Computed values

DFT-r2SCAN run on SnGa3Zn4La2 (P-4m2, #115) finished: bare plasma frequency ω_pl = 3.93 eV, v_F,rms = 6.76 ×10⁵ m/s, figure of merit ρ_0λ = 23.9 ×10⁻¹⁶ Ω m², minimum unscreened plasma frequency = 2.83 eV, largest principal plasma frequency = 4.37 eV, resistivity × MFP along the best axis = 20.7 ×10⁻¹⁶ Ω m²
DFT-r2SCAN run on InZn5 (Cmmm, #65) finished: bare plasma frequency ω_pl = 11.57 eV, v_F,rms = 16.9 ×10⁵ m/s, figure of merit ρ_0λ = 6.35 ×10⁻¹⁶ Ω m², minimum unscreened plasma frequency = 11.29 eV, largest principal plasma frequency = 11.72 eV, resistivity × MFP along the best axis = 6.19 ×10⁻¹⁶ Ω m²
DFT-r2SCAN run on ScZrCo (Cm) finished: bare plasma frequency ω_pl = 1.88 eV, v_F,rms = 1.81 ×10⁵ m/s, figure of merit ρ_0λ = 28.8 ×10⁻¹⁶ Ω m², minimum unscreened plasma frequency = 1.34 eV, largest principal plasma frequency = 2.47 eV, resistivity × MFP along the best axis = 17.8 ×10⁻¹⁶ Ω m²
DFT-r2SCAN run on Al2Cu4Pa (I4/mmm, #139) finished: bare plasma frequency ω_pl = 3.07 eV, v_F,rms = 3.34 ×10⁵ m/s, figure of merit ρ_0λ = 19.1 ×10⁻¹⁶ Ω m², minimum unscreened plasma frequency = 2.28 eV, largest principal plasma frequency = 3.40 eV, resistivity × MFP along the best axis = 16.2 ×10⁻¹⁶ Ω m²